Simulation summary

Compound	Case	Functional	Remark	Result
a-InGaZnO4 cooled at a rate of 3 × 10¹² K/s	Zn atom (neighbours O at 1.91, 1.94, 2.09, 2.17 and 2.29 Å; nearest metal Ga at 2.95 Å; 4.87 Å from the defect) at an O vacancy holding one H (charge 0; as H on metal; the missing O was bonded to 1 In, 1 Ga and 2 Zn; nearest metals Ga at 1.8 Å, Zn at 2.1 Å, In at 2.4 Å, Zn at 2.5 Å and Ga at 3.5 Å)	LAK on r2SCAN geometries	a learned potential made the glass; it may ionize in a larger cell; this form is never the stable one in HSE06	net s spin on the atom (in its PAW sphere) 0.005 electrons; net p spin on the atom (in its PAW sphere) 0.003 electrons; net d spin on the atom (in its PAW sphere) 0.001 electrons
amorphous multicomponent oxide with In, Ga and Zn cations in a mole ratio of 1:2:1	O atom (neighbours Ga at 1.94 Å (which has 5 O), Zn at 2.02 Å (4 O), Ga at 2.03 Å (4 O), In at 2.31 Å (4 O); 1.83 Å from the defect) at an O vacancy holding one H (charge 0; as H on metal; the missing O was bonded to 1 In and 2 Ga; nearest metals In at 1.5 Å, Ga at 1.8 Å, Zn at 2.3 Å, Ga at 2.8 Å and Zn at 3.7 Å)	HSE06 on r2SCAN geometries	a learned potential made the glass; this form is never the stable one in HSE06	net s spin on the atom (in its PAW sphere) 0.005 electrons; net p spin on the atom (in its PAW sphere) 0.070 electrons